First-principles data

F diffusing interstitially in polar orthorhombic hafnium dioxide (charge state -1) was studied in r2SCAN, where its ΔE_m ([1 0 0] direction) equals 0.84 eV, its (0 1 0) in-plane migration barrier (upper bound) equals 1.33 eV and its 3D migration energy E_m (upper bound) equals 2.57 eV. Zr diffusing interstitially in diamond-cubic elemental silicon (charge state 0, unpaired electrons: 2) was studied in r2SCAN (remark: At the lowest form or the saddle a carrier is only weakly bound, and spreads over much of the supercell), where its E_mig for 3D diffusion equals 2.33 eV. Ta diffusing interstitially in rutile stannic oxide (charge state +3) was studied in HSE06 (remark: At the lowest form or the saddle a carrier is only weakly bound, and spreads over much of the supercell), where its migration barrier in the (0 0 1) plane equals 2.02 eV. Within HSE06, F diffusing interstitially in zincblende gallium(III) antimonide (charge state -1) is found to have an E_mig for 3D diffusion of 0.67 eV. Ga diffusing interstitially in zincblende indium(III) phosphide (charge state +3) was studied in r2SCAN, where its barrier to long-range migration in 3D equals 1.39 eV. Zr diffusing interstitially in orthorhombic yttrium trifluoride (charge state +2, unpaired electrons: 2) was studied in HSE06 (remark: If the spin changes on the way, to 0 unpaired electrons, the barrier in r2SCAN could be as low as 1.15 eV, or lower if opposite spins part; If the spin changes on the way, to 0 unpaired electrons, the barrier in HSE06 could be as low as 1.09 eV, or lower if opposite spins part), where its ΔE_m ([0 1 0] direction) equals 1.30 eV. Within HSE06, vacancy-assisted diffusion of substitutional B on In sites in bixbyite indium sesquioxide (charge state -3) is found to have an E_mig for 3D diffusion of 2.22 eV and a max. E_TS over solute jumps of 2.16 eV. Ti migration by the interstitial mechanism in ZnS (space group F-43m) (zinc-blende, charge +1, unpaired electrons: 3) was studied in HSE06 (remark: If the spin changes on the way, to 1 unpaired electrons, the barrier in r2SCAN could be as low as 1.22 eV; If the spin changes on the way, to 1 unpaired electrons, the barrier in HSE06 could be as low as 1.34 eV), where its E_mig for 3D diffusion equals 1.52 eV. Fe diffusing interstitially in hexagonal boron nitride (charge state +1, unpaired electrons: 3) was studied in HSE06 (remark: this method missed its lab check), where its migration barrier in the (0 0 1) plane equals 0.46 eV. C diffusing interstitially in zincblende zinc telluride (charge state 0) was studied in HSE06, where its E_mig for 3D diffusion equals 0.98 eV. B diffusing interstitially in 3C-carborundum (charge state +3) was studied in r2SCAN, where its E_mig for 3D diffusion equals 2.91 eV. Within HSE06, In migration by the interstitial mechanism in MoS2 (space group P63/mmc) (bulk 2H, charge +1) (remark: r2SCAN's barrier changed by -0.25 eV from the smaller supercell to the larger, so it may not be converged in the cell's size) is found to have a migration barrier in the (0 0 1) plane of 1.38 eV. H diffusing interstitially in β-trisilicon tetranitride (charge state -1) was studied in RPA+ on r²SCAN's orbitals (remark: this method missed its lab check), where its barrier height for migration in the [0 0 1] direction equals 0.62 eV. Within r2SCAN, vacancy-assisted diffusion of substitutional S on O sites in rutile germanium oxide (charge state 0) is found to have an E_mig for 3D diffusion of 3.56 eV and a max. E_TS over solute jumps of 2.00 eV. Ni diffusing interstitially in monoclinic zirconium oxide (charge state 0) was studied in RPA+ on r²SCAN's orbitals (remark: this method missed its lab check), where its migration barrier in the (1 0 0) plane equals 1.86 eV. Sn diffusing interstitially in Sn₃Ge (space group P-4m2) (path: the easiest) was studied in r²SCAN on a learned potential's paths, where its migration barrier equals 0.60 eV. Within RPA+ on r²SCAN's orbitals, Fe diffusing interstitially in wurtzite gallium(III) nitride (charge state +2, unpaired electrons: 4) (remark: this method missed its lab check) is found to have a migration barrier in the (0 0 1) plane of 1.07 eV. Within HSE06, H diffusing interstitially in ordered zincblende SiGe (charge state -1) is found to have an E_mig for 3D diffusion of 0.89 eV. Ti vacancy diffusion in tetragonal strontium titanium oxide (charge state -4) was studied in r2SCAN (remark: The elastic band doubled back on itself, so its highest point may not be the hop's lowest saddle; r2SCAN's structures in the smaller cell weren't those of the larger; not checked against measurements), where its single-hop diffusion barrier at the shortest hop distance of 3.90 Å equals 5.09 eV. Within HSE06 on a learned potential's paths, Sr vacancy diffusion in tetragonal strontium molybdate(VI) (ion charge: 2, path: the easiest) is found to have a migration barrier of 1.73 eV. Within r2SCAN, B diffusing interstitially in zincblende cadmium(II) telluride (charge state +1) is found to have an E_mig for 3D diffusion of 0.73 eV. Ru diffusing interstitially in diamond-cubic germanium (charge state 0, unpaired electrons: 2) was studied in RPA+ on r²SCAN's orbitals (remark: r2SCAN's gap at that k-point is only 0.46 eV in one structure, and the RPA is unsure at small gaps), where its barrier to long-range migration in 3D equals 0.47 eV. Cl diffusing interstitially in rocksalt magnesia (charge state -1) was studied in RPA+ on HSE06's orbitals (remark: this method missed its lab check), where its barrier to long-range migration in 3D equals 0.99 eV. Within RPA+ on HSE06's orbitals, C diffusing interstitially in bixbyite scandium(III) oxide (charge state +4) (remark: this method missed its lab check) is found to have a barrier to long-range migration in 3D of 1.94 eV.